compound	space group	system	theory	total energy per atom referenced to zero strain [meV/atom]	half-trace of the in-plane stress tensor (compression negative) [GPa]
CdAl4As4S	R3m	-0.5% biaxial strain in the (10-10) plane	DFT-r2SCAN	0.524	-0.727